CrB-type scandium monosilicide, P = 2.5 GPa | DFT (LDA) | density of states within about 0.2 eV of the Fermi level: 0.513 states/eV per atom | mean Fermi velocity: 4.314 10⁵ m/s
MoNi$_5$ [Cmmm, no. 65] | DFT-PBEsol | density of states within about 0.2 eV of the Fermi level: 0.910 states/eV per atom